Q: What does GAM give for Pt2Si2Zr (Fmmm)?
A: The calculated band-gap energy is 0.00 eV.

Q: What does optB88-vdW give for the (110) surface of inverse Heusler Fe2CoSi (F-43m) (5.9 Å film)?
A: The calculated band-gap energy is 0.00 eV.

Task: estimate the r2SCAN meta-GGA result for CoCu3Ni2 (Pm).
Answer: calculated band-gap energy 0.00 eV

Task: estimate the HSE06 hybrid DFT result for GeLiPr (P-62m).
Answer: calculated band-gap energy 0.23 eV

Task: estimate the HISS result for Mg5S4Se (I4/mmm).
Answer: calculated band-gap energy 4.09 eV

Q: What does HLE17 give for a (10-10)-oriented surface of Ca2O3Sr (P-3m1) (thickness t = 9.0 Å)?
A: The calculated band-gap energy is 1.17 eV.

Task: estimate the GGA-PBEsol result for SrTiO3 (Amm2).
Answer: calculated band-gap energy 1.86 eV
In the lab, SrTiO3 (perovskite) shows a band gap of 3.2 eV (n-type anode, band-gap light photon energy).

Task: estimate the GGA-PBEsol result for a (10-10)-oriented surface of FeNb2V3 (P63/mmc) (thickness t = 8.6 Å).
Answer: calculated band-gap energy 0.00 eV

Task: estimate the HSEsol result for a (100)-oriented surface of BiNY2 (P4/nmm) (thickness t = 4.5 Å).
Answer: calculated band-gap energy 1.25 eV

Q: What does HSE06 hybrid DFT give for a (010)-oriented surface of ordered In0.5Ga0.5P (Cm) (thickness t = 6.0 Å)?
A: The calculated band-gap energy is 1.17 eV.
In the lab, bulk In0.5Ga0.5P (alloy, F-43m) shows a band gap of 1.92 eV (298 K, totally disordered alloy, near 1:1 Ga:In).

Q: What does r2SCAN meta-GGA give for a (100)-oriented surface of InZnZr2 (I4/mmm) (thickness t = 6.5 Å)?
A: The calculated band-gap energy is 0.00 eV.

Q: What does HSEsol give for CoMn8 (I4/mmm) (remark: not the ground state; doubtful)?
A: The calculated band-gap energy is 0.00 eV.

Task: estimate the r2SCAN+D3(BJ)+SOC result for a (11-20)-oriented surface of LiLuSTe (P3m1) (thickness t = 6.1 Å).
Answer: calculated band-gap energy 2.02 eV

Q: What does HSE06 hybrid DFT give for the (110) surface of Mg3PtAu2 (P4/mmm) (9.0 Å film)?
A: The calculated band-gap energy is 0.00 eV.

Task: estimate the HSE06 hybrid DFT result for a (010)-oriented surface of AlIn2NP2 (Imm2) (thickness t = 5.9 Å).
Answer: calculated band-gap energy 0.43 eV

Task: estimate the HISS result for a (010)-oriented surface of C2OTi3 (C2/m) (thickness t = 4.5 Å).
Answer: calculated band-gap energy 0.00 eV

Q: What does PBEsol+DMFT give for BrCoTe (C2/m)?
A: The calculated band-gap energy is 0.45 eV.

Task: estimate the HSE06 hybrid DFT result for TiIr3 (P63/mmc).
Answer: calculated band-gap energy 0.00 eV

Q: What does HISS give for BaMnO6Pt (P312)?
A: The calculated band-gap energy is 1.52 eV.

Task: estimate the HSE06 hybrid DFT result for a (100)-oriented surface of Ag2Au5Cu (I4/mmm) (thickness t = 8.0 Å).
Answer: calculated band-gap energy 0.00 eV

Task: estimate the HSE06 hybrid DFT result for a (110)-oriented surface of Cu2HfS3 (C2/m) (thickness t = 10.8 Å).
Answer: calculated band-gap energy 1.82 eV

Task: estimate the HSE06 hybrid DFT result for the (001) surface of Zr8Au (I4/mmm) (6.3 Å film).
Answer: calculated band-gap energy 0.00 eV

Task: estimate the HSE06 hybrid DFT result for the (11-20) surface of NaBC (P63/mmc) (8.4 Å film).
Answer: calculated band-gap energy 1.88 eV

Task: estimate the HISS+SOC result for AlGa3PSb3 (P3m1).
Answer: calculated band-gap energy 0.49 eV

Task: estimate the optB88-vdW result for a (11-20)-oriented surface of ilmenite-type zinc metasilicate (thickness t = 7.1 Å).
Answer: calculated band-gap energy 3.04 eV

Task: estimate the r2SCAN meta-GGA result for the (11-20) surface of Ru4RhNi (P3m1) (8.0 Å film).
Answer: calculated band-gap energy 0.00 eV

Task: estimate the GGA-PBEsol result for a (110)-oriented surface of Au4HfSc (P4/mmm) (thickness t = 7.5 Å).
Answer: calculated band-gap energy 0.00 eV

Q: What does HSE06 hybrid DFT give for RhTa4Zr4 (I4/mmm)?
A: The calculated band-gap energy is 0.00 eV.

Q: What does PBEsol+DMFT give for Al2NiO8Pt (Pmmm)?
A: The calculated band-gap energy is 0.00 eV.

Task: estimate the GGA-PBEsol result for the (11-20) surface of TaNiGa (P-6m2) (8.2 Å film).
Answer: calculated band-gap energy 0.00 eV

Task: estimate the HISS+SOC result for a (100)-oriented surface of AgAuIn (I4mm) (thickness t = 10.7 Å).
Answer: calculated band-gap energy 0.00 eV

Task: estimate the HSE06 hybrid DFT result for Fe5Sb4 (Imm2).
Answer: calculated band-gap energy 0.00 eV